the reaction MoO2Cl2* → MoO2Cl* + Cl* on Mo(110) precovered with 8.0 Cl per nm², 1.12 nm² cell | rev-vdW-DF2 (remark: this method missed its lab check on clean surfaces' barriers; the layer rearranges into a higher form than its reference, and a lower one may exist) | intrinsic activation energy of the surface step, from the adsorbed reactant 0.48 eV | transition-state level on the energy profile, with the gas-phase reactant as zero -1.04 eV | E_TS(covered) − E_TS(clean), both relative to the gas phase 3.45 eV
the reaction SiBr3* → SiBr2* + Br* on Si-terminated hexagonal MoSi2(10-11) | rev-vdW-DF2 (remark: this method missed its lab check; the surface itself rearranges) | intrinsic activation energy of the surface step, from the adsorbed reactant 0.12 eV